First-principles data

HSE06 gives Ga substituting for Sc in ScAlN2 (P4/mmm) (under +2% of biaxial strain in the (001) plane, 1 in 8) a computed largest E$_{g}$ near the Fermi energy of 2.317 eV and a computed E$_{gap}$ (HOMO-LUMO) of 2.317 eV.